Hf2CoIn (P4/mmm), spins alternating (100) planes; HSE06 hybrid DFT (remark: doubtful: it includes the strain energy of another functional's geometry); relative energy (reference: run with ferromagnetic initial moments) 23.85 meV per Co atom
Sc4Co2PdZn (R-3m), non-spin-polarized; r2SCAN meta-GGA (remark: doubtful: it includes the strain energy of another functional's geometry); relative energy (reference: run with ferromagnetic initial moments) 174.6 meV per Co atom
SrMgCoGa2 (P4/mmm), non-spin-polarized; mBEEF (remark: doubtful: it includes the strain energy of another functional's geometry); relative energy (reference: run with ferromagnetic initial moments) 59.98 meV per Co atom
La2CoPt3Ge4 (P-4m2), spins alternating (001) planes; r2SCAN meta-GGA (remark: doubtful: it includes the strain energy of another functional's geometry); relative energy (reference: run with ferromagnetic initial moments) 8.42 meV per Co atom
Nb2CoAl4 (Cm), AFM, alternating (001) planes; HSE06 hybrid DFT (remark: doubtful: it includes the strain energy of another functional's geometry); relative energy (reference: run with ferromagnetic initial moments) -1.48 meV per Co atom
Sc5Co4Sb (P4/mmm), non-spin-polarized; HSE06 hybrid DFT (remark: doubtful: it includes the strain energy of another functional's geometry); relative energy (reference: run with ferromagnetic initial moments) 465.1 meV per Co atom
ScCoC (P42/mmc), AFM, alternating (100) planes; WC (remark: doubtful: it includes the strain energy of another functional's geometry); relative energy (reference: run with ferromagnetic initial moments) 1.63 meV per Co atom
La2Co2SiGeP2 (P21/m), no spin; HSE06 hybrid DFT (remark: doubtful: it includes the strain energy of another functional's geometry); relative energy (reference: run with ferromagnetic initial moments) 251.7 meV per Co atom
Co7Al2 (P-3m1), non-spin-polarized; RPA@PBEsol (remark: doubtful: it includes the strain energy of another functional's geometry); relative energy (reference: run with ferromagnetic initial moments) 278.9 meV per Co atom
CoSnF6 (I4/m), AFM, alternating (110) planes; DFT (PBEsol) (remark: doubtful: the cells may differ in a second way, such as a distortion that only some of them made, so their differences needn't come from the stated change); relative energy (reference: run with ferromagnetic initial moments) -119.7 meV per Co atom
LaCoGe (P4/nmm), AFM, alternating (100) planes; HSE06 hybrid DFT (remark: doubtful: it includes the strain energy of another functional's geometry); relative energy (reference: run with ferromagnetic initial moments) -80.61 meV per Co atom
PtCo3Ga4 (R3), spins alternating (0001) planes; SOGGA (remark: doubtful: it includes the strain energy of another functional's geometry); relative energy (reference: run with ferromagnetic initial moments) 24.31 meV per Co atom